DFT results

Task: estimate the LDA result for SnSi7 (space group Pmm2, no. 25) (1.5 GPa).
Answer: theoretical minimum direct band gap 0.289 eV

Task: estimate the r²SCAN result for Ca2TaNbO7 (space group Cm, no. 8).
Answer: theoretical density 4.395 g/cm^3, mean NN distance 1.937 Å, lattice constant a 6.750 Å, b-axis length 9.671 Å, unit-cell edge length c 5.492 Å and ∠(a, c) of the conventional cell 100.9 °

Q: What does GLLB-SC give for Cs2KRbPt2C4 (space group Cm) (-3% biaxial strain in the (010) plane, other dimensions held)?
A: The theoretical minimum direct band gap is 2.478 eV.

Q: What does SevenNet-l3i5 (machine-learned potential) give for Sr3In2SnGe (space group Imm2)?
A: The modulus of rigidity (Hill average) is 14.35 GPa, the Hill-averaged Young's modulus is 37.79 GPa, the Hill-averaged Poisson ratio is 0.317, the longitudinal sound speed in the polycrystalline material is 3.301 km s⁻¹, the polycrystalline shear wave velocity is 1.709 km s⁻¹ and the Debye temperature ΘD from the average sound velocity is 177.5 K.